HSE gives a nitrogen dopant on an oxygen site next to a fluorine dopant on an oxygen site in o-hafnium(IV) oxide (Pca2₁) (charge +1, spin 1/2, on the O site with 3 Hf at a mean 2.10 Å and the O site with 3 Hf at a mean 2.10 Å, about C1 symmetry, nucleus: Hf with 6 O at 2.03 to 2.28 Å and 1 N at 2.20 Å, 2.2 Å from the atom with the most spin) (remark: the electron may be partly the host's own) a net spin on the atom (in its Voronoi cell) of -0.006 electrons, a net s spin on the atom (in its PAW sphere) of -0.001 electrons and a net d spin on the atom (in its PAW sphere) of -0.008 electrons.
r2SCAN on HSE06 geometries predicts that S on C's site next to vanadium (V, which isn't a vacancy) on Si's site in 4H-SiC (P63mc) (4H polytype, charge +2, spin 1/2, on the quasi-cubic site of C and the quasi-cubic site of Si, about Cs symmetry, nucleus: Si with 4 C at 1.86 to 1.90 Å, 3.23 Å from the atom with the most spin, mean of 2 alike) has a net spin on the atom (in its Voronoi cell) of 0.004 electrons.